Compound & Theory & Remark & Reaction enthalpy at 298 K [kJ/mol] & Reaction entropy at 298 K and 1 bar [J/(mol K)] \\
\hline
gas-phase reaction Ni(CH2CHCH2)Cp → NiCp + CH2CHCH2 & PBE0-D3(BJ) & not checked against measurements & 286.1 & 198 \\